{"formula": "Ti₄N₃", "sg": "I4/mmm", "xc": "DFT-PBEsol", "density of states within about 0.2 eV of the Fermi level [states/eV per atom]": 0.532}
{"formula": "Ti4NbN5", "sg": "I4/mmm", "xc": "DFT-PBEsol", "density of states within about 0.2 eV of the Fermi level [states/eV per atom]": 0.407}
{"formula": "Y2Ga2Ge2N", "sg": "I4/mmm", "case": "on the lattice of Y2Sc2Ge2N", "xc": "MS2", "density of states within about 0.2 eV of the Fermi level [states/eV per atom]": 0.349}
{"formula": "U₂Pt₂In", "sg": "P4/mbm", "xc": "rev-vdW-DF2+SOC", "remark": "not the ground state", "density of states within about 0.2 eV of the Fermi level [states/eV per atom]": 2.175, "largest spin moment on one atom [μB]": 1.253, "largest orbital moment on one atom, in size [μB]": 1.762}
{"formula": "MoIrCo₆", "sg": "P4/mmm", "xc": "OFR2", "density of states within about 0.2 eV of the Fermi level [states/eV per atom]": 1.116, "spin polarisation near the Fermi level [%]": -4.56, "largest spin moment on one atom [μB]": 1.156}
{"formula": "CrNiGe", "sg": "P6₃/mmc", "xc": "DFT-r2SCAN", "remark": "not the ground state", "density of states within about 0.2 eV of the Fermi level [states/eV per atom]": 0.427, "spin polarisation near the Fermi level [%]": 22.63, "largest spin moment on one atom [μB]": 3.045}
{"formula": "TaAu₅", "sg": "P4/mmm", "case": "uniaxial strain ∥ [100]: -0.75%", "xc": "DFT-PBEsol", "density of states within about 0.2 eV of the Fermi level [states/eV per atom]": 0.459, "energy relative to the unstrained cell [meV/atom]": 0.349, "uniaxial stress, positive in tension [GPa]": -0.698}
{"formula": "MoSi₄C₅", "sg": "R3m", "xc": "DFT-r2SCAN", "density of states within about 0.2 eV of the Fermi level [states/eV per atom]": 0.128}